First-principles data

* AsTe₃ (P1̄): r2SCAN+rVV10 shear modulus 12 GPa, elastic modulus 29 GPa
* Ba2La3Zn4 (I4/mmm): r2SCAN+rVV10 shear modulus 15 GPa, elastic modulus 38 GPa
* MoS8 (P-1): r2SCAN+D4 shear modulus 14 GPa, elastic modulus 34 GPa
* NaNbO₃ (P1̄): DFT (r2SCAN) shear modulus 20 GPa, elastic modulus 49 GPa
* GdSn₂₂SbO₄₈ (Cm): DFT (r2SCAN) shear modulus 95 GPa, elastic modulus 247 GPa
* Mn3Ta7O20 (Cmmm): DFT (r2SCAN) shear modulus 89 GPa, elastic modulus 234 GPa
* MgZr₁₂Al₃ (P4/mmm): DFT (r2SCAN) shear modulus 54 GPa, elastic modulus 137 GPa
* V₅O₄ (C2/m): DFT (r2SCAN) shear modulus 112 GPa, elastic modulus 275 GPa
* Y₄Sb₃Te (Pmmm): r2SCAN+rVV10 shear modulus 42 GPa, elastic modulus 104 GPa
* Ni16GaSi31 (R3m): DFT (r2SCAN) shear modulus 47 GPa, elastic modulus 128 GPa
* PbBiCuO₂Te (P4/nmm): r2SCAN+rVV10 shear modulus 24 GPa, elastic modulus 63 GPa
* Rb₃BO₃ (R3̄c): DFT (r2SCAN) shear modulus 11 GPa, elastic modulus 29 GPa
* YScMg₁₄ (Amm2): DFT (r2SCAN) shear modulus 22 GPa, elastic modulus 57 GPa
* Ru₂AlSi (Fm3̄m): DFT (r2SCAN) shear modulus 133 GPa, elastic modulus 341 GPa
* Sc₄TaC₃SBr (R3m): DFT (r2SCAN) shear modulus 95 GPa, elastic modulus 230 GPa
* PtTiCl₆ (Fdd2): r2SCAN+U shear modulus 4 GPa, elastic modulus 10 GPa